Computed values

crystal & theory & remark & 0 K thermochemical limit for the reaction [eV] \\
\hline
Cl-loss channel forming IrBr₃⁻ in DEA to gaseous IrClBr₃ & B2GP-PLYP-D3(BJ)//ωB97X-D3(BJ) & not checked against measurements; a ground state's spin is unsure & -0.90 \\
gas-phase dissociative ionization e⁻ + GaH(OMe) → GaH⁺ + OCH3 + 2 e⁻ & ωB97M-V//ωB97X-D3(BJ) & not checked against measurements & 10.66 \\
dissociative electron attachment to gas-phase Ir(N₂) giving Ir⁻ + N₂ & r2SCAN-D4//ωB97X-D3(BJ) & not checked against measurements & -0.27 \\
gas-phase DEA reaction TiHF + e⁻ → TiH + F⁻ & CCSD(T)//ωB97X-D3(BJ) & not checked against measurements & 3.14 \\
ion-pair dissociation of gaseous AuF into Au⁺ and F⁻ by electron impact & PBE0-D3(BJ)//ωB97X-D3(BJ) & not checked against measurements & 8.95 \\
gas-phase dissociative ionization e⁻ + ZrEtCl → ZrCl + C2H5⁺ + 2 e⁻ & B2GP-PLYP-D3(BJ)//ωB97X-D3(BJ) & not checked against measurements; a ground state's spin is unsure & 11.10 \\
Mg(OAc)(g) + e⁻ → Mg(g) + OAc⁻(g) & ωB97M-V//ωB97X-D3(BJ) & not checked against measurements & 0.23 \\
the gas-phase dissociative electron attachment e⁻ + VO2 → VO + O⁻ & CCSD(T)//ωB97X-D3(BJ) & not checked against measurements; some of this molecule's thresholds have a large triples correction & 4.34 \\